Simulation summary

Compound	Space group	Case	Method	Remark	Result
K₂ClBr	No. 166	-	DFT-PBEsol	-	lowest optical phonon at the zone centre (negative if imaginary) 84.94 cm⁻¹; mean electronic relative permittivity 2.508; long-wavelength refractive index (mean over directions) 1.584; birefringence (extraordinary less ordinary index) -0.003
lithium nickel indium fluoride LiNi₂InF₈	No. 97	-	MACE-MPA-0 (machine-learned potential)	-	lowest optical phonon at the zone centre (negative if imaginary) -113.4 cm⁻¹
Al₄As₃Sb	No. 160	biaxially strained by +2% in the (0001) plane	DFT-PBE	-	lowest optical phonon at the zone centre (negative if imaginary) 49.13 cm⁻¹
CaHfO2S	P4/mmm	-	DFT-PBE	-	lowest optical phonon at the zone centre (negative if imaginary) -195.1 cm⁻¹
indium phosphide InP	-	uniaxial strain ∥ [111]: +1%	Vashishta (force field)	-	lowest optical phonon at the zone centre (negative if imaginary) 315.1 cm⁻¹
LiBaBiTeO₆	No. 216	-	SevenNet-l3i5 (machine-learned potential)	-	lowest optical phonon at the zone centre (negative if imaginary) -240.9 cm⁻¹
HfVN2	P-6m2	-	DFT-PBE	-	lowest optical phonon at the zone centre (negative if imaginary) 141.9 cm⁻¹
pyrite-type RuTe₂	-	-	DFT-PBE	-	lowest optical phonon at the zone centre (negative if imaginary) 94.95 cm⁻¹
rutile FeF₂	-	uniaxial strain ∥ [001]: -0.5%	DFT-PBE	doubtful	lowest optical phonon at the zone centre (negative if imaginary) 83.91 cm⁻¹
YAlN2	P3m1	-	PET-OMat-S+D3(BJ) (machine-learned potential)	-	lowest optical phonon at the zone centre (negative if imaginary) 39.11 cm⁻¹
Cd7SSe2Te4	Cm	-	SevenNet-0 (machine-learned potential)	-	lowest optical phonon at the zone centre (negative if imaginary) 21.26 cm⁻¹
B19 TiPd	Pmma	+4.5% uniaxial strain along [010]	DFT (LDA)	-	lowest optical phonon at the zone centre (negative if imaginary) 83.14 cm⁻¹
Zr₄CP₄	No. 139	-	DFT-PBEsol	-	lowest optical phonon at the zone centre (negative if imaginary) 28.47 cm⁻¹
cobalt palladium nickel silicide CoPdNi₂Si₈	No. 8	-	MACE-MPA-0 (machine-learned potential)	-	lowest optical phonon at the zone centre (negative if imaginary) 58.74 cm⁻¹
calcium lead tin oxide Ca₂PbSnO₆	No. 123	-	MACE-MPA-0 (machine-learned potential)	-	lowest optical phonon at the zone centre (negative if imaginary) -237.8 cm⁻¹
niobium cobalt indium sulfide Nb₂CoInS₂	No. 6	-	PET-OMat-S (machine-learned potential)	-	lowest optical phonon at the zone centre (negative if imaginary) 88.62 cm⁻¹
hexagonal MoP	-	biaxially strained by +2.4% in the (0001) plane, cell otherwise fixed	PET-OMat-S (machine-learned potential)	-	lowest optical phonon at the zone centre (negative if imaginary) 333.3 cm⁻¹
zinc tungsten oxide Zn₄WO₇	No. 216	-	DFT (LDA)	-	lowest optical phonon at the zone centre (negative if imaginary) 72.09 cm⁻¹
lanthanum yttrium aluminum sulfide LaYAl₂S₆	No. 155	-	DFT-PBEsol	-	lowest optical phonon at the zone centre (negative if imaginary) -106.7 cm⁻¹
Al2TeSe	R3m	-	PBE+D3(BJ)	-	lowest optical phonon at the zone centre (negative if imaginary) 54.26 cm⁻¹
AgInCuSn intermetallic	No. 6	-	DFT-PBE	-	lowest optical phonon at the zone centre (negative if imaginary) 39.89 cm⁻¹
delta-AuSn	-	uniaxial strain ∥ [112̄0]: -2%	PET-MAD-S 1.6 (machine-learned potential)	-	lowest optical phonon at the zone centre (negative if imaginary) 43.02 cm⁻¹
scandium aluminum nitride ScAl₃N₄	No. 221	-	DFT-PBE	-	lowest optical phonon at the zone centre (negative if imaginary) 249.5 cm⁻¹; mean electronic relative permittivity 6.607; long-wavelength refractive index (mean over directions) 2.571; birefringence (extraordinary less ordinary index) 0.000
zirconium tin sulfide ZrSn₃S₈	No. 166	biaxially strained by +1.5% in the (0001) plane, cell otherwise fixed	DFT-PBE	-	lowest optical phonon at the zone centre (negative if imaginary) -27.31 cm⁻¹
rock-salt AgCl	Fm-3m	+2.4% biaxial strain in the (111) plane, other dimensions held	GFN1-xTB (tight binding)	-	lowest optical phonon at the zone centre (negative if imaginary) 93.71 cm⁻¹
LaHg2	P6/mmm	-3% biaxial strain in the (0001) plane	PET-OMat-S (machine-learned potential)	-	lowest optical phonon at the zone centre (negative if imaginary) 32.38 cm⁻¹
NbSe2	-	sheet, +0.75% biaxial strain in its plane	DFT (LDA)	-	lowest optical phonon at the zone centre (negative if imaginary) 125.9 cm⁻¹
scandium indium gallium sulfide Sc₂InGaS₆	No. 8	-	DFT-PBEsol	-	lowest optical phonon at the zone centre (negative if imaginary) 57.66 cm⁻¹
InGaSeTe	No. 69	-	PET-OMAD-S (machine-learned potential)	-	lowest optical phonon at the zone centre (negative if imaginary) -30.67 cm⁻¹
ScAg₂Cd intermetallic	No. 225	-	DFT-PBEsol	-	lowest optical phonon at the zone centre (negative if imaginary) 96.40 cm⁻¹
indium telluride InTe	-	free-standing 2D crystal	DFT-PBE	-	lowest optical phonon at the zone centre (negative if imaginary) 25.56 cm⁻¹
AlB3N4	Imm2	at 1.5 GPa	GFN1-xTB (tight binding)	doubtful: it relaxed to a cell whose proportions differ from the given one's by over 8%	lowest optical phonon at the zone centre (negative if imaginary) -326.0 cm⁻¹